{"formula": "CaZn3O4", "sg": "Cm, No. 8", "case": "point defect N_O, site 2a at 0.31 0 0.29", "xc": "r²SCAN with HSE06 band edges", "remark": "further charges may be stable", "(+3/0) transition level above the valence band [eV]": 0.93, "(+3/0) transition level below the conduction band [eV]": 2.09, "(0/−1) acceptor level above the valence band [eV]": 1.77, "(0/−1) acceptor level below the conduction band [eV]": 1.25}
{"formula": "4H-SiC", "sg": "P63mc, No. 186", "case": "v_C-v_Si complex", "xc": "HSE", "(+1/0) donor level above the valence band [eV]": 1.03, "(+1/0) donor level below the conduction band [eV]": 2.11, "(0/−1) acceptor level above the valence band [eV]": 1.98, "(0/−1) acceptor level below the conduction band [eV]": 1.16, "(−1/−2) double acceptor level above the valence band [eV]": 2.33, "(−1/−2) double acceptor level below the conduction band [eV]": 0.81}